Calculated properties

a-SiO₂ (1.4 free OH nm⁻²), etch step (*O)3Si(OH) + HF(g) + NH3(g) → (*O)3SiF + H2O(g) + NH3(g) (HF replacing OH, with NH3 as the proton's relay), initial coordination shell of the reacting Si: 4 O at 1.62, 1.64, 1.64 and 1.66 Å, scissile bond 1.62 Å, supercell area 1.45 nm² / HSE06-D3(BJ)//r2SCAN+rVV10 with a ωB97M-V cluster correction (remark: r2SCAN+rVV10 missed its lab check on barriers; a higher saddle may lie on the way; a lower path may exist; one patch of a glass that a learned potential made; one site of one small amorphous model; other bonds change too; the barrier may be largely the molecule's release from another site; the saddle covers only part of the step; the surface is metastable, as it has a lower form) / activation barrier relative to the adsorbed reactants: 1.36 eV / ΔETS vs. isolated reactants: -0.64 eV / overall Ea (max. rise from any state to a later one, incl. desorption): 2.26 eV